DFT results

| Formula | Space group | Method | Remark | Result |
|---|---|---|---|---|
| BaSr2Sb2 | P-3m1 | HSE06 hybrid DFT | without LO-TO splitting | ω_max(Γ) 135 1/cm |
| Al3Si | #221 | WC | doubtful | DOS within ~0.2 eV of E_F 0.434 states/eV per atom; average electron speed at the Fermi level 9.981 10⁵ m/s |
| CdZn3S4 | Amm2 | r2SCAN meta-GGA | without LO-TO splitting | ω_max(Γ) 350 1/cm |
| Ca2CoPtN | #123 | HSE06 hybrid DFT | - | single-crystal elastic constant C33 340.9 GPa; single-crystal elastic constant C44 32.08 GPa; Hill-averaged Poisson ratio 0.280; v_L (polycrystal) 4.863 km/s; transverse elastic wave velocity in the polycrystal 2.689 km/s; Debye temperature from elastic constants 344.4 K |
| Cs2VOF5 | #107 | optB88-vdW | - | calculated E_g 2.89 eV |
| CaB2C2 | #140 | PBEsol0 | - | calculated minimum direct energy gap 2.308 eV |
| tetragonal Fe2B | #140 | DFT (PBEsol) | - | lowest optical-branch frequency at the BZ center (negative for an imaginary mode) 165.5 1/cm |
| Zr2TiNbN4 | P3m1 | HSE06 hybrid DFT | - | calculated E_g 0.00 eV |
| HgIn4Sb4S | #160 | r2SCAN meta-GGA | - | volume 33.6 Å^3/atom |
| ZnIn2HfO6 | #146 | r2SCAN meta-GGA | - | directionally averaged hole effective mass (harmonic mean) 1.536 m0 |
| RbKCa2Sb2 | P4mm | evGW0@PBEsol | - | calculated minimum direct energy gap 2.479 eV |
| NaAuF4 | #140 | HSE03 | - | calculated E_g 3.95 eV |